Simulation summary

| Formula | Symmetry | Theory | Result |
|---|---|---|---|
| ordered SnSe<sub>0.6</sub>Te<sub>0.4</sub> | R-3m, #166 | MACE-MPA-0 (machine-learned potential) | arithmetic mean of the Voigt and Reuss shear moduli 20.43 GPa; Young's modulus (Voigt–Reuss–Hill average) 52.86 GPa; elastic tensor component C<sub>11</sub> 69.92 GPa; elastic tensor component C<sub>12</sub> 25.31 GPa; elastic tensor component C<sub>13</sub> 34.94 GPa; elastic tensor component C<sub>33</sub> 54.91 GPa |
| Co<sub>4</sub>Ni<sub>3</sub>Pd | P2/m, #10 | EAM (force field) | arithmetic mean of the Voigt and Reuss shear moduli 62.87 GPa; Young's modulus (Voigt–Reuss–Hill average) 168.2 GPa; Hill-averaged Poisson ratio 0.338; longitudinal acoustic velocity (polycrystalline average) 5.269 km s⁻¹; S-wave velocity of the polycrystalline material 2.607 km s⁻¹; Debye temperature from elastic wave velocities 384.6 K |
| GaAl<sub>2</sub>Sb<sub>3</sub> | P3m1, #156 | DFT (PBEsol) | arithmetic mean of the Voigt and Reuss shear moduli 29.40 GPa; Young's modulus (Voigt–Reuss–Hill average) 74.63 GPa; elastic tensor component C<sub>11</sub> 97.34 GPa; elastic tensor component C<sub>12</sub> 36.79 GPa; elastic tensor component C<sub>13</sub> 25.86 GPa |
| Ba2AlTaO6 | Fm-3m | MACE-MPA-0+D3(BJ) (machine-learned potential) | arithmetic mean of the Voigt and Reuss shear moduli 101.2 GPa; Young's modulus (Voigt–Reuss–Hill average) 253.2 GPa; Hill-averaged Poisson ratio 0.251; longitudinal acoustic velocity (polycrystalline average) 6.367 km s⁻¹; S-wave velocity of the polycrystalline material 3.670 km s⁻¹; Debye temperature from elastic wave velocities 518.8 K |
| cubic perovskite AgTaO<sub>3</sub> | - | PET-OMat-S (machine-learned potential) | arithmetic mean of the Voigt and Reuss shear moduli 82.91 GPa; Young's modulus (Voigt–Reuss–Hill average) 218.8 GPa; elastic tensor component C<sub>11</sub> 400.1 GPa; elastic tensor component C<sub>12</sub> 103.3 GPa; elastic tensor component C<sub>44</sub> 54.97 GPa; Hill-averaged Poisson ratio 0.320 |
| Sm<sub>2</sub>MnIr<sub>2</sub> | C2/m, #12 | PET-OMat-S (machine-learned potential) | arithmetic mean of the Voigt and Reuss shear moduli 28.31 GPa; Young's modulus (Voigt–Reuss–Hill average) 77.84 GPa; highest Γ-point phonon frequency of the simulation cell 243.3 1/cm; Hill-averaged Poisson ratio 0.375; longitudinal acoustic velocity (polycrystalline average) 3.483 km s⁻¹; S-wave velocity of the polycrystalline material 1.558 km s⁻¹ |
| FePdSe<sub>4</sub> | P-1, #2 | PET-OMat-S (machine-learned potential) | arithmetic mean of the Voigt and Reuss shear moduli 47.18 GPa; Young's modulus (Voigt–Reuss–Hill average) 121.5 GPa; highest Γ-point phonon frequency of the simulation cell 257.0 1/cm; energy per atom referenced to the P21/c atomic arrangement 5.448 meV per atom; Hill-averaged Poisson ratio 0.288; longitudinal acoustic velocity (polycrystalline average) 4.672 km s⁻¹ |
| Hf<sub>3</sub>Ni<sub>3</sub>Ge<sub>2</sub>Si | P-62m, #189 | PET-OMat-S (machine-learned potential) | arithmetic mean of the Voigt and Reuss shear moduli 66.50 GPa; Young's modulus (Voigt–Reuss–Hill average) 174.7 GPa; elastic tensor component C<sub>11</sub> 216.9 GPa; elastic tensor component C<sub>12</sub> 115.8 GPa; elastic tensor component C<sub>13</sub> 130.5 GPa; elastic tensor component C<sub>33</sub> 222.2 GPa |
| LaPt2P | Cmmm | MACE-MPA-0 (machine-learned potential) | arithmetic mean of the Voigt and Reuss shear moduli 36.13 GPa; Young's modulus (Voigt–Reuss–Hill average) 99.14 GPa; Hill-averaged Poisson ratio 0.372; longitudinal acoustic velocity (polycrystalline average) 3.866 km s⁻¹; S-wave velocity of the polycrystalline material 1.746 km s⁻¹; Debye temperature from elastic wave velocities 217.3 K |
| RbMgAgTe<sub>2</sub> | I-4m2, #119 | PBEsol+D3(BJ) | arithmetic mean of the Voigt and Reuss shear moduli 14.83 GPa; Young's modulus (Voigt–Reuss–Hill average) 38.17 GPa; elastic tensor component C<sub>11</sub> 58.73 GPa; elastic tensor component C<sub>12</sub> 15.20 GPa; elastic tensor component C<sub>13</sub> 17.38 GPa |
| Pd<sub>2</sub>AlGe | P2<sub>1</sub>/c, #14 | PET-MAD-S 1.6 (machine-learned potential) | arithmetic mean of the Voigt and Reuss shear moduli 44.78 GPa; Young's modulus (Voigt–Reuss–Hill average) 119.5 GPa; Hill-averaged Poisson ratio 0.335; longitudinal acoustic velocity (polycrystalline average) 4.676 km s⁻¹; S-wave velocity of the polycrystalline material 2.332 km s⁻¹; Debye temperature from elastic wave velocities 310.7 K |
| Sr3Zn2P4 | C2/m | PET-MAD-S 1.6 (machine-learned potential) | arithmetic mean of the Voigt and Reuss shear moduli 36.62 GPa; Young's modulus (Voigt–Reuss–Hill average) 90.05 GPa; Hill-averaged Poisson ratio 0.230; longitudinal acoustic velocity (polycrystalline average) 4.994 km s⁻¹; S-wave velocity of the polycrystalline material 2.959 km s⁻¹; Debye temperature from elastic wave velocities 343.9 K |
| Co2Cu3Ni3 | Pm | EAM (force field) | arithmetic mean of the Voigt and Reuss shear moduli 72.25 GPa; Young's modulus (Voigt–Reuss–Hill average) 188.2 GPa; Hill-averaged Poisson ratio 0.302; longitudinal acoustic velocity (polycrystalline average) 5.348 km s⁻¹; S-wave velocity of the polycrystalline material 2.846 km s⁻¹; Debye temperature from elastic wave velocities 422.2 K |
| Pb<sub>2</sub>AuO<sub>2</sub>I | R-3m, #166 | MACE-MPA-0 (machine-learned potential) | arithmetic mean of the Voigt and Reuss shear moduli 5.56 GPa; Young's modulus (Voigt–Reuss–Hill average) 16.09 GPa; elastic tensor component C<sub>11</sub> 60.58 GPa; elastic tensor component C<sub>12</sub> 40.09 GPa; elastic tensor component C<sub>13</sub> 44.88 GPa; elastic tensor component C<sub>33</sub> 75.68 GPa |
| CdGeTeO<sub>6</sub> | P312, #149 | SevenNet-l3i5 (machine-learned potential) | arithmetic mean of the Voigt and Reuss shear moduli 46.56 GPa; Young's modulus (Voigt–Reuss–Hill average) 122.5 GPa; elastic tensor component C<sub>11</sub> 243.6 GPa; elastic tensor component C<sub>12</sub> 117.0 GPa; elastic tensor component C<sub>13</sub> 57.77 GPa; elastic tensor component C<sub>33</sub> 124.4 GPa |
| UCuC2 | P4/nmm | MACE-MPA-0 (machine-learned potential) | arithmetic mean of the Voigt and Reuss shear moduli 76.01 GPa; Young's modulus (Voigt–Reuss–Hill average) 202.6 GPa; elastic tensor component C<sub>11</sub> 296.5 GPa; elastic tensor component C<sub>12</sub> 175.1 GPa; elastic tensor component C<sub>13</sub> 132.9 GPa; elastic tensor component C<sub>33</sub> 338.4 GPa |
| Mg<sub>2</sub>SiTe<sub>4</sub> | I-42m, #121 | SevenNet-l3i5+D3(BJ) (machine-learned potential) | arithmetic mean of the Voigt and Reuss shear moduli 9.39 GPa; Young's modulus (Voigt–Reuss–Hill average) 25.21 GPa; elastic tensor component C<sub>11</sub> 36.43 GPa; elastic tensor component C<sub>12</sub> 15.04 GPa; elastic tensor component C<sub>13</sub> 28.07 GPa; elastic tensor component C<sub>33</sub> 39.92 GPa |
| InGa<sub>2</sub>AlAs<sub>4</sub> | P-42m, #111 | PET-MAD-S 1.6 (machine-learned potential) | arithmetic mean of the Voigt and Reuss shear moduli 35.58 GPa; Young's modulus (Voigt–Reuss–Hill average) 89.66 GPa; elastic tensor component C<sub>11</sub> 94.08 GPa; elastic tensor component C<sub>12</sub> 45.61 GPa; elastic tensor component C<sub>13</sub> 46.47 GPa; elastic tensor component C<sub>33</sub> 95.54 GPa |
| Ti<sub>7</sub>Cr<sub>6</sub> | R-3m, #166 | SevenNet-l3i5 (machine-learned potential) | arithmetic mean of the Voigt and Reuss shear moduli 32.99 GPa; Young's modulus (Voigt–Reuss–Hill average) 92.77 GPa; elastic tensor component C<sub>11</sub> 241.0 GPa; elastic tensor component C<sub>12</sub> 168.0 GPa; elastic tensor component C<sub>13</sub> 124.2 GPa; elastic tensor component C<sub>33</sub> 194.6 GPa |
| Mg<sub>2</sub>Y<sub>3</sub> | P4/mmm, #123 | PET-MAD-S 1.6 (machine-learned potential) | arithmetic mean of the Voigt and Reuss shear moduli 23.07 GPa; Young's modulus (Voigt–Reuss–Hill average) 57.89 GPa; elastic tensor component C<sub>11</sub> 56.79 GPa; elastic tensor component C<sub>12</sub> 28.45 GPa; elastic tensor component C<sub>13</sub> 33.55 GPa; elastic tensor component C<sub>33</sub> 49.64 GPa |
| TaV<sub>2</sub>Ni<sub>6</sub>Cd<sub>3</sub> | Cmmm, #65 | PET-OMat-S (machine-learned potential) | arithmetic mean of the Voigt and Reuss shear moduli 43.33 GPa; Young's modulus (Voigt–Reuss–Hill average) 117.5 GPa; Hill-averaged Poisson ratio 0.356; longitudinal acoustic velocity (polycrystalline average) 4.500 km s⁻¹; S-wave velocity of the polycrystalline material 2.126 km s⁻¹; Debye temperature from elastic wave velocities 295.3 K |
| Mo<sub>3</sub>Fe | Pm-3n, #223 | PET-OMat-S (machine-learned potential) | arithmetic mean of the Voigt and Reuss shear moduli 98.25 GPa; Young's modulus (Voigt–Reuss–Hill average) 252.2 GPa; elastic tensor component C<sub>11</sub> 392.1 GPa; elastic tensor component C<sub>12</sub> 95.28 GPa; elastic tensor component C<sub>44</sub> 74.12 GPa; Hill-averaged Poisson ratio 0.284 |
| UPdGe | P-62m, #189 | SevenNet-0 (machine-learned potential) | arithmetic mean of the Voigt and Reuss shear moduli 15.75 GPa; Young's modulus (Voigt–Reuss–Hill average) 44.97 GPa; elastic tensor component C<sub>11</sub> 107.4 GPa; elastic tensor component C<sub>12</sub> 91.08 GPa; elastic tensor component C<sub>13</sub> 103.9 GPa; elastic tensor component C<sub>33</sub> 162.3 GPa |
| Rb<sub>2</sub>MgCdF<sub>6</sub> | Fm-3m, #225 | SevenNet-l3i5+D3(BJ) (machine-learned potential) | arithmetic mean of the Voigt and Reuss shear moduli 32.72 GPa; Young's modulus (Voigt–Reuss–Hill average) 84.14 GPa; elastic tensor component C<sub>11</sub> 120.3 GPa; elastic tensor component C<sub>12</sub> 37.95 GPa; elastic tensor component C<sub>44</sub> 28.04 GPa; Hill-averaged Poisson ratio 0.286 |